First-principles data

Task: estimate the optB88-vdW//rev-vdW-DF2 result for the reaction CH3C(CH)CHC(CH3)CH2O* + O* → CH3C(C)CHC(CH3)CH2O* + OH* on Ru(10-11) (remark: not checked against measurements).
Answer: reaction energy (each species adsorbed separately) 0.11 eV

Task: estimate the r²SCAN+rVV10//rev-vdW-DF2 result for the CH3NC* + O* → CH2NC* + OH* step on the (111) surface of Mo (remark: not checked against measurements).
Answer: reaction energy (each species adsorbed separately) 0.49 eV